Calculated properties

Q: What does DFT-LDA give for HgZn$_5$STe$_3$Se$_2$ (Pm)?
A: The m$_h$* (harmonic average over directions) is 0.137 m₀.

Task: estimate the r2SCAN meta-GGA result for CuZn$_5$ (Cmmm).
Answer: mass density 7.970 g/cc, mean nearest-neighbor separation 2.661 angstrom, unit-cell parameter a 3.764 angstrom, lattice constant b 11.49 angstrom, c lattice constant 3.763 angstrom and Cu-site bond length averaged over the 12 nearest neighbours 2.663 angstrom

Task: estimate the TM result for Sn3Si5C6Ge2 (P3m1) (+0.8% biaxial strain in the (0001) plane).
Answer: electronic DOS in a window of about ±0.4 eV centered on the Fermi energy 0.130 states/eV per atom

Task: estimate the BLYP+D3(BJ) result for MgGa$_2$Te$_4$ (Aem2) (remark: doubtful: it includes the strain energy of another functional's geometry).
Answer: E$_{form}$ -0.46 eV atom⁻¹

Q: What does HSE12 give for CaIrAl$_4$Si$_2$ (P4/mmm) (+3.6% [100]/[001] shear strain)?
A: The electronic DOS in a window of about ±0.2 eV centered on the Fermi energy is 0.129 states/eV per atom.

Q: What does r2SCAN meta-GGA give for TaTi$_5$Co$_2$ (P-4m2) (remark: doubtful: the cell is unstable against strain in DFT)?
A: The elastic stiffness coefficient c$_{11}$ is 192.5 GPa, the elastic stiffness coefficient c$_{12}$ is 141.6 GPa, the elastic stiffness coefficient c$_{13}$ is 130.6 GPa, the elastic stiffness coefficient c$_{33}$ is 240.5 GPa and the elastic stiffness coefficient c$_{44}$ is -34.09 GPa.

Task: estimate the PET-OMat-S (machine-learned potential) result for Rb$_3$MnCl$_5$ (I4/mcm) (remark: without LO-TO splitting).
Answer: maximum zone-center phonon frequency (no LO-TO splitting) 299 cm^-1

Q: What does DFT (PBEsol) give for NaRb2Ag3BiSb (R3m)?
A: The lowest optical phonon frequency at Γ (imaginary shown as negative) is 48.03 cm^-1.

Q: What does mBEEF give for Ti$_4$AlGeC$_2$ (P-6m2)?
A: The electronic DOS in a window of about ±0.2 eV centered on the Fermi energy is 0.371 states/eV per atom.

Q: What does DFT (PBEsol) give for RbZnInCl6 (P312) (on the lattice of CsZnInCl6)?
A: The elastic stiffness coefficient c$_{33}$ is 15.02 GPa, the elastic stiffness coefficient c$_{44}$ is 3.74 GPa, the Poisson's ratio (Voigt–Reuss–Hill average) is 0.300, the polycrystalline P-wave velocity is 2.746 km s⁻¹, the polycrystalline shear wave velocity is 1.469 km s⁻¹ and the Debye temperature Θ$_D$ from the average sound velocity is 155.7 K.

Task: estimate the r2SCAN meta-GGA result for WAs (Cmcm).
Answer: volume per atom 15.9 Å³ per atom

Q: What does r2SCAN meta-GGA give for FeCo$_4$Mn (P6/mmm)?
A: The electronic DOS in a window of about ±0.2 eV centered on the Fermi energy is 0.831 states/eV per atom, the spin polarization near E$_F$ is -63.18 %, the largest single-site spin moment (m$_{max}$) is 3.376 μB and the orbital moment m$_{orb}$ of the most strongly magnetic element is 0.027 μB.

Task: estimate the PET-OMat-S (machine-learned potential) result for TiVWCo$_9$ (R3m).
Answer: polycrystalline shear modulus in the Voigt-Reuss-Hill approximation 120.5 GPa, Young's modulus E in the Hill approximation 303.7 GPa, elastic stiffness coefficient c$_{11}$ 388.4 GPa, elastic stiffness coefficient c$_{12}$ 139.6 GPa, elastic stiffness coefficient c$_{13}$ 107.3 GPa and elastic stiffness coefficient c$_{33}$ 418.1 GPa

Q: What does r2SCAN meta-GGA give for L10 NiPt ((100) plane strained biaxially by +1.2%)?
A: The volume per atom is 13.3 Å³ per atom.

Q: What does DFT (PBEsol) give for Rh4Pt (R-3m) (on the lattice of Rh4Ni)?
A: The mean nearest-neighbor separation is 2.602 angstrom and the Pt-site bond length averaged over the 12 nearest neighbours is 2.660 angstrom.

Q: What does MACE-MPA-0 (machine-learned potential) give for Lu$_2$Cu$_2$SrPbS$_6$ (Amm2) (+1.5% uniaxial strain parallel to [100])?
A: The strain energy is 1.291 meV atom⁻¹ and the uniaxial normal stress (compression negative) is 1.283 GPa.